First-principles data

reaction Rh(Me-amd)(CO)2* → Rh(CO)2* + Me-amd* on Rh(111) precovered with 7.6 CO per nm², 1.57 nm² cell, Me-amd: N,N'-dimethylacetamidinate / optB88-vdW//rev-vdW-DF2 (remark: the same calculation in rev-vdW-DF2 missed its lab check on clean surfaces' barriers; any barrier to entering the layer is left out) / energy of the transition state relative to the gas-phase reactant -2.29 eV
amorphous In-Ga-Zn-O (In:Ga:Zn = 1:3:6), In atom (bonded to 5 O; to 6 O without the defect; 2.45 Å from the defect) at an O vacancy holding one H (charge +1; as H on metal; the missing O was bonded to 1 In, 1 Ga and 2 Zn; nearest metals Zn at 1.9 Å, Zn at 2.0 Å, Ga at 2.4 Å, In at 2.4 Å and Zn at 2.9 Å) / DFT (r2SCAN) (remark: such values missed their lab check, which had only other elements; a learned potential made the glass; the sign means little, as η is near 1) / quadrupole coupling C_Q of ¹¹⁵In 281 MHz / field-gradient asymmetry η 0.95
Si(100)-(2×1), with one NH2 and one H on each dimer, and every NH2 on the same side of the row, band of the rock of CH3 bonded to Si (mixed with the antisymmetric Si-C stretch of CH3 bonded to Si; the 2nd highest in wavenumber of 3 such; 2 modes per cell) at the reacting site after the step N-H* + SiMe3(NMe2) → N-SiMe3* + HNMe2, 1.2 nm² cell / r2SCAN+rVV10 (remark: the product may have lower forms) / harmonic wavenumber of the band's lowest mode 755 cm-1 / harmonic wavenumber of the band's highest mode 759 cm-1
monoclinic zirconia in P21/c, Si(Zr)-Mg(Zr) pair, charge -1, spin 1/2, about C1 symmetry, nucleus: O with 1 Si at 1.60 Å, 1 Zr at 2.10 Å and 1 Mg at 2.18 Å, 2.7 Å from the atom with the most spin / r2SCAN on HSE06 geometries (remark: this charge is never the stable one; in a test radical the isotropic part was over 25% off the all-electron value) / isotropic ¹⁷O hyperfine coupling a -6.89 MHz / axial ¹⁷O hyperfine coupling b (A∥ = a + 2b) -6.24 MHz